Task: estimate the PBEsol result for the band of the bend of CH bonded to two C and Hf (mixed with the C-C stretch of CH bonded to two C and Hf; the 3rd highest in wavenumber of 6 such; 4 modes per cell) at the reacting site before the step O-Hf(C5H5)2Cl* + H2O → O-Hf(C5H5)2(OH)* + HCl (earlier: HfCp2Cl2 binds at O-H and loses Cl as HCl) on Q³ α-cristobalite SiO2(101) surface (4.9 SiOH nm⁻²) (lateral cell size 1.6 nm²) (remark: such values missed their lab check in r2SCAN+rVV10).
Answer: harmonic wavenumber (intensity-weighted mean) 1050 cm-1